DFT results

monoclinic Pd₃IrSi₄ in Pm, uniaxially strained by +3% along [001] / r2SCAN / calculated energy gap 0.0 eV
monoclinic Sn₂Cd₃Pt₃ in Pm, (001) plane strained biaxially by -3%, remaining dimensions unchanged / PBEsol / calculated energy gap 0.0 eV